Q: What does RPBE+D3(BJ) give for ordered In0.5Ga0.5Se (P63mc, no. 186)?
A: The calculated min. direct gap is 0.519 eV.

Task: estimate the PET-OMat-S (machine-learned potential) result for ZrNiSi2 (Pmm2, no. 25).
Answer: min. optical phonon freq. at Γ (imag. as negative) -49.66 cm⁻¹

Task: estimate the MACE-MPA-0+D3(BJ) (machine-learned potential) result for GaAl2N3 (P3m1, no. 156) (P3m1-type order, 17% pairs of dissimilar atoms).
Answer: cell volume per atom 10.8 A^3/atom

Q: What does SevenNet-0 (machine-learned potential) give for PbZrO3 (P4mm, no. 99)?
A: The ΔHf is -2.46 eV atom⁻¹.

Q: What does WC give for ordered W0.25Mo0.75S1.5Se0.5 (Pm, no. 6) (+0.5% [010] uniaxial strain)?
A: The calculated min. direct gap is 1.403 eV.

Q: What does MACE-MPA-0 (machine-learned potential) give for Sr3Zr3In2C2 (P-4m2)?
A: The cell volume per atom is 24.1 A^3/atom.

Task: estimate the revTPSS result for Ba2CuO2Br (R-3m, no. 166) (fixed Sr2CuO2Br cell).
Answer: calculated band-gap energy 2.29 eV

Q: What does PBE+D2 give for Al3GaO6 (R3) (+2% biaxial strain in the (0001) plane) (remark: doubtful)?
A: The harmonic mean of the directional hole effective masses is 1.021 m0.